Calculated properties

r2SCAN+rVV10 predicts that 54.7ZnO–33.5SiO$_2$–11.7In$_2$O$_3$ glass (mol%) (remark: a learned potential made the glass) has a mean Born charge (In) of 3.18 e, a mean Born charge (O) of -1.89 e, a mean Born charge (Si) of 3.17 e and a mean Born charge (Zn) of 2.12 e.